Crystal	Case	Theory	Remark	Outward kinetic energy left to the SiCl3 once it has escaped (estimated after a recoil of 3.564 eV) [eV]	Outward kinetic energy left to the SiCl3 once it has escaped (estimated after a recoil of 3.76 eV) [eV]	Outward kinetic energy left to the SiCl3 once it has escaped (estimated after a recoil of 3.967 eV) [eV]
bare buckled-dimer Si(100)-p(2×2) + Cl (8.5 nm⁻²)	recoil ejection of SiCl3 from the surface, kick along the outward normal to the group SiCl3 as a whole, which has 1 Si-Si bond to the surface and whose Si lies 1.35 Å below the highest atom, 1.18 nm² cell at 0 K	r²SCAN molecular dynamics	not checked against measurements	0.09	0.09	0.23